Q: What does r²SCAN+rVV10, averaged at 300 K give for CsLaCdTe3 (space group Cmcm)?
A: The avg. mh* is 0.72 m_e.